{"formula": "elementary step CH₃CH₂OH* → CH₃CH₂O* + H* on the Ir(111) surface precovered by 2.5 Me-amd nm⁻²", "case": "1.61 nm² cell, Me-amd: N,N'-dimethylacetamidinate", "xc": "rev-vdW-DF2", "remark": "this method missed its lab check on clean surfaces' barriers; any barrier to entering the layer is left out", "transition-state energy relative to the gas-phase reactant [eV]": -0.13}
{"formula": "the reaction MoO2I2* → MoOI2* + O* on Mo(110) precovered with 14.3 Al per nm²", "case": "1.12 nm² cell", "xc": "rev-vdW-DF2", "remark": "this method missed its lab check on clean surfaces' barriers", "transition-state energy relative to the gas-phase reactant [eV]": -3.60, "transition-state energy relative to that on the clean surface, both referenced to the gas phase [eV]": 2.26}
{"formula": "elementary step RuO₄* → RuO₃* + O* on CO-covered Ru(101̄5) with 8.9 preadsorbed CO per nm²", "case": "periodic surface cell of 1.35 square nanometres", "xc": "rev-vdW-DF2", "remark": "this method missed its lab check on clean surfaces' barriers; the barrier may be too high, as the path starts above the reactants' lowest state; the layer rearranges into a higher form than its reference, and a lower one may exist; the search may have missed a lower arrangement of the layer; the saddle is mainly another motion than the bond's breaking", "transition-state energy relative to the gas-phase reactant [eV]": -3.81, "transition-state energy relative to that on the clean surface, both referenced to the gas phase [eV]": 2.65}
{"formula": "CH₂CHCH₂ loss from Rh(CH₂CHCH₂)₃* to give Rh(CH₂CHCH₂)₂* and CH₂CHCH₂* on Rh(111) with a pre-existing adlayer of 3.2 CH₂CHCH₂ per nm²", "case": "periodic surface cell of 1.57 square nanometres", "xc": "RPBE//rev-vdW-DF2", "remark": "only an estimate, as no saddle converged", "transition-state energy relative to the gas-phase reactant [eV]": 3.42}